Formula & Method & Remark & Migration barrier of the pair of substitutional Cl and a vacancy on Cu sites (along [-111]) [eV] & Migration barrier of the pair of substitutional Cl and a vacancy on Cu sites (along [2-57]) [eV] & Migration barrier of the Cl interstitial or interstitialcy (along [2-57]) [eV] \\
\hline
Cl diffusion along the Σ13 (431)[-111] symmetric tilt grain boundary in fcc Cu & PBEsol & the same calculation in r2SCAN missed its lab check & 1.27 & 1.27 & 1.66 \\